First-principles data

Bi15Sc16GaO48 (R3) was studied in r2SCANh, where its net magnetic moment μ equals 0.00 μB per atom.
Within r2SCAN meta-GGA, a Nᵢ center in Ge₃Si₁₃ (P1) is found to have a binding energy of a single interstitial N atom of -1.00 eV, a lattice volume expansion due to a single nitrogen interstitial of 5.3 Å³ and a change in total cell magnetisation on addition of one nitrogen atom of 1 Bohr magnetons.
AlCrO₃ (P2₁/m) was studied in r2SCAN+U+rVV10, where its net magnetic moment μ equals 0.00 μB per atom.
CaThV₂O₈ (I4̄m2) was studied in r2SCAN+U, where its mean atomic volume equals 14.2 Å3/atom.
Within r2SCAN meta-GGA, Ca₂Ni₇AlP₃ (I4̄m2) is found to have a ΔHf of -0.75 eV/atom.
Within r2SCAN meta-GGA, Ca3Mg4Au4 (Immm) is found to have a ΔHf of -0.67 eV/atom.
Within r2SCAN meta-GGA, the (110) surface of L10 iron palladium is found to have a workfunction of 4.50 eV.
Within r2SCAN+rVV10, the (110) surface of chalcopyrite AISe is found to have an E_vac − E_CBM (semilocal DFT) of 5.15 eV and a semilocal ionisation potential IP = E_vac − EV of 5.59 eV.
Within r2SCAN meta-GGA, Ba₃SrRu₂O₉ (C2/c) is found to have a ΔHf of -2.32 eV/atom.
Within r2SCAN meta-GGA, the (110) surface of pseudobrookite-type ferrous dititanate is found to have a H₂O adsorption energy (r2SCAN) of -0.85 eV, a NH₃ adsorption energy (r2SCAN) of -1.07 eV and an adsorption energy of H₂O relative to that of NH₃ at the r²SCAN level of 0.21 eV.
Ag2TeS3 (Cc) was studied in r2SCAN meta-GGA, where its mass density equals 5.14 g/cc, its formation energy with respect to competing phases equals -15 meV per atom and its E_coh per atom equals 2.90 eV/atom.
The (011) surface of lead metaarsenite (P2₁/c) was studied in G₀W₀@r2SCAN, with the vacuum from r2SCAN, where its EA (G0W0, most stable surface) equals 2.04 eV and its G0W0 ionization potential of the most stable surface equals 6.83 eV.